Calculated properties

Within r2SCAN+rVV10, the monoclinic Cu2Al2Te3S (110) surface in C2 (terminated by Cu over Te, from the bulk band edges) is found to have an electron affinity (EA) of 3.47 eV. the triclinic YZr4O9 (10-1) surface in P1 (terminated by 4 O over Zr, from the bulk band edges) was studied in HSE06, where its electron affinity (EA) equals 1.99 eV. the tetragonal Ca2CuFeO3S (100) surface in P4/nmm (terminated by Ca2CuFeO3S over Ca2CuFeO3S, from the bulk band edges) was studied in HSE06, where its electron affinity (EA) equals 1.79 eV. The (001) surface of Ag2CuAsS4 in I-4 (ending in Cu (out of AgCu) over 2 S, from the bulk band edges) was studied in HSE06, where its electron affinity (EA) equals 4.45 eV. the monoclinic Ba2Ga2SiO7 (100) surface in P21 (terminated by a half layer of Ba over O, from the bulk band edges) was studied in r2SCAN, where its electron affinity (EA) equals -1.10 eV. The (10-14) surface of Rb3Cr(OH)6 in R-3c (ending in H over Rb0.5OH2 (out of RbO2H2), Rb0.5O (out of RbO2H2), O and RbCr, from the bulk band edges) was studied in r2SCAN+U, where its electron affinity (EA) equals 0.43 eV. the orthorhombic LaY7O12 (011) surface in I212121 (terminated by Y over O, from the bulk band edges) was studied in HSE06, where its electron affinity (EA) equals 0.32 eV. Within r2SCAN, the triclinic Ba4Bi2O9 (10-2) surface in P-1 (terminated by O over Ba2Bi4O8, from the bulk band edges) is found to have an electron affinity (EA) of 3.67 eV. The (001) surface of Cu2BeSiS4 in I-42m (ending in half a plane of Cu over 2 S, from the bulk band edges) was studied in r2SCAN, where its electron affinity (EA) equals 2.60 eV. the CuAu-ordered Ga2AsP (001) surface (terminated by a half layer of Ga over P, from the bulk band edges) was studied in r2SCAN, where its electron affinity (EA) equals 3.43 eV. the half-Heusler TiNiSn (100) surface (terminated by Ni over TiSn, from the bulk band edges) was studied in HSE06, where its electron affinity (EA) equals 3.70 eV. the trigonal MgZnMnF6 (10-11) surface in P-31c (terminated by F over Zn and F, from the bulk band edges) was studied in HSE06, where its electron affinity (EA) equals 2.36 eV. the trigonal BaIrSbO6 (10-10) surface in P312 (terminated by Sb over 2 O, from the bulk band edges) was studied in HSE06, where its electron affinity (EA) equals 4.46 eV. Within HSE06, the trigonal Sr3Mg2Cu2As4 (10-12) surface in P-3m1 (terminated by a half layer of Sr over Cu, from the bulk band edges) is found to have an electron affinity (EA) of 1.82 eV. the tetragonal KInTe2 (211) surface in I4/mcm (terminated by KIn over Te, from the bulk band edges) was studied in r2SCAN+rVV10, where its electron affinity (EA) equals 3.52 eV. Within r2SCAN+rVV10, the trigonal MnPd2O6 (0001) surface in P-31m (terminated by 3 O over MnPd2, from the bulk band edges) is found to have an electron affinity (EA) of 6.69 eV. Within r2SCAN+U, the rhombohedral CaMoF6 (0001) surface in R-3 (terminated by 3 F over Mo, from the bulk band edges) is found to have an electron affinity (EA) of 5.97 eV. The (111) surface of Zn4(P2S6)3 in C2/m (ending in half a plane of S over S (out of ZnS), Zn (out of ZnS), PS, half a plane of S and S, from the bulk band edges) was studied in HSE06, where its electron affinity (EA) equals 3.73 eV. Within HSE06, the inverse spinel MgGa2O4 (110) surface in P4122 (terminated by a half layer of Ga over MgGaO4 and Ga, from the bulk band edges) is found to have an electron affinity (EA) of 2.78 eV. The (1-11) surface of Ba2NdMoO6 in P-1 (ending in O over O and O, from the bulk band edges) was studied in HSE06 (remark: 4f levels left out), where its electron affinity (EA) equals 2.85 eV. Within HSE06, the orthorhombic RbBaPS4 (100) surface in Pnma (terminated by RbS2 over Ba, from the bulk band edges) is found to have an electron affinity (EA) of 2.02 eV. Within HSE06, the triclinic CuB2S4O16 (-111) surface in P-1 (terminated by 2 O over B, from the bulk band edges) is found to have an electron affinity (EA) of 5.23 eV. Within r2SCAN+U, the (010) surface of Ca3Cr3(PO4)4 in P-1 (ending in Cr2O over 2 O, from the bulk band edges) is found to have an electron affinity (EA) of 2.52 eV. Within HSE06, the tetragonal ZrO2 (100) surface (terminated by ZrO2 over ZrO2, from the bulk band edges) is found to have an electron affinity (EA) of 0.93 eV. As measured, ZrO2 (phase not stated) has an electron affinity of 2.4 eV. the orthorhombic Al3O3N (100) surface in Pnma (terminated by a half layer of AlON over Al2O2, AlON and Al2O2, from the bulk band edges) was studied in HSE06, where its electron affinity (EA) equals 2.08 eV. The (1-10) surface of MnSnF4 in P-1 (ending in half a plane of Sn2F2 over F, from the bulk band edges) was studied in r2SCAN+U, where its electron affinity (EA) equals 2.68 eV. the monoclinic Cu2CdSnTe3Se (001) surface in Cm (terminated by a half layer of Cu over TeSe, from the bulk band edges) was studied in r2SCAN+rVV10, where its electron affinity (EA) equals 4.73 eV. the hexagonal CaIn2P2 (0001) surface in P63/mmc (terminated by In over P, from the bulk band edges) was studied in r2SCAN, where its electron affinity (EA) equals 3.52 eV. Within HSE06, the orthorhombic KCuO2 (110) surface in Cmcm (terminated by K over 2 O, from the bulk band edges) is found to have an electron affinity (EA) of 2.04 eV. The (21-34) surface of Nb2O3 in R-3 (ending in Nb2O3 over Nb2O3, from the bulk band edges) was studied in r2SCAN, where its electron affinity (EA) equals 2.95 eV. the tetragonal Sr4ZrTi3O12 (001) surface in P4/mmm (terminated by SrO over TiO2, SrO, TiO2, SrO and TiO2, from the bulk band edges) was studied in HSE06, where its electron affinity (EA) equals 1.16 eV. Within r2SCAN+rVV10, the triclinic ZnInAlTe3Se (001) surface in P1 (terminated by a half layer of In over 2 Te, from the bulk band edges) is found to have an electron affinity (EA) of 3.51 eV.